First-principles data

[r2SCAN] Ni3Zn2P [R-3m]: occupation n_3d per Ni atom = 8.9, band center ε_3d − E_F of occupied Ni states = -2.34 eV, occupation n_3d per Zn atom = 10, band center ε_3d − E_F of occupied Zn states = -7.69 eV, occupation n_3p per P atom = 4.0, band center ε_3p − E_F of occupied P states = -5.86 eV
[r2SCAN] Ni8AlGe2 [C2/m]: ω_p = 4.09 eV, √⟨v_F²⟩ = 3.15 ×10⁵ m/s, product of electrical resistivity ρ and carrier mean free path λ = 10.2 ×10⁻¹⁶ Ω m², plasma frequency along the direction where it is lowest = 3.82 eV, maximum plasma energy ħω_p = 4.33 eV, ρ × λ (best axis) = 9.20 ×10⁻¹⁶ Ω m²